DFT results

Formula, Symmetry, System, Functional, Volume [Å³/atom]
Co8Al20O, "P-6m2, hexagonal", spin polarization neglected, r2SCAN, 13.3